First-principles data

At the r2SCAN+rVV10 with HSE06 band edges level, rock-salt HoS(100) deposited on orthorhombic LaInO₃(100) (remark: this method failed a lab check: a barrier's change between two metals on one substrate; 4f levels left out) shows an electron barrier of 0.13 eV and a hole barrier of 4.22 eV.
At the r2SCAN+rVV10 with HSE06 band edges level, hexagonal C(0001) deposited on rosiaite-type PbSb₂O₆(112̄0) (remark: this method failed a lab check: a barrier's change between two metals on one substrate) shows an electron barrier of 0.39 eV and a hole barrier of 2.82 eV.
According to r2SCAN+rVV10 with HSE06 band edges, tetragonal Ti₅Te₄(110) deposited on rhombohedral Ga₂O₃(011̄2) (remark: this method failed a lab check: a barrier's change between two metals on one substrate) has an electron barrier of 0.28 eV and a hole barrier of 4.35 eV.
According to r2SCAN with hybrid band edges, amorphous Be0.6Ga0.4O1.2 on 4H-SiC (remark: a learned potential made the glass; this method failed a lab check: barrier for electrons) has an electron barrier of 0.323 eV.
At the r2SCAN with HSE06 band edges level, Cd on GaP(001) (remark: this method failed a lab check: a barrier's change between two contacts on one III–V crystal; this method failed a lab check: a barrier's change between two nitrides or other such compounds on Si or Ge) shows an electron barrier of 1.49 eV and a hole barrier of 0.74 eV.
At the r2SCAN with HSE06 band edges level, EuSi₂ on AlSb(110) (remark: this method failed a lab check: a barrier's change between two contacts on one III–V crystal; this method failed a lab check: a barrier's change between two nitrides or other such compounds on Si or Ge) shows an electron barrier of 0.99 eV and a hole barrier of 0.58 eV.
At the r2SCAN+rVV10 with HSE06 band edges level, monolayer SnO on Ni(111) (remark: this method failed a lab check: a barrier's change between two contacts, against spectra) shows an electron barrier of 1.676 eV and a hole barrier of 2.313 eV.
According to r2SCAN+rVV10 with HSE06 band edges, I41md NbP(001) on F-43m GaAs(110) (remark: this method failed a lab check: a barrier's change between two metals on one substrate) has an electron barrier of 0.92 eV and a hole barrier of 0.39 eV.
At the r2SCAN+rVV10 with HSE06 band edges level, orthorhombic ScGe₂(010) deposited on rhombohedral KNdS₂(101̄4) (remark: this method failed a lab check: a barrier's change between two metals on one substrate; 4f levels left out) shows an electron barrier of 1.04 eV and a hole barrier of 2.03 eV.
According to r2SCAN+rVV10 with HSE06 band edges, the Pt(111)/tetragonal zirconia-structured ZrO₂(101) interface has an electron barrier of 2.64 eV.
According to HSE06, oxygen interstitial at the Sc₃Si₅(112̄0)/Si(001) interface (1.12·10¹⁴ at./cm²) (remark: another sort of site lies lower; this method puts another site lower; an idealized interface; the same calculation in r2SCAN failed its lab check) has an electron barrier of 0.12 eV and a hole barrier of 1.03 eV.
At the r2SCAN+rVV10 with HSE06 band edges level, orthorhombic Ru₄Si₃(001) deposited on chalcopyrite MgGeP₂(110) (remark: this method failed a lab check: a barrier's change between two metals on one substrate) shows an electron barrier of 0.79 eV and a hole barrier of 1.29 eV.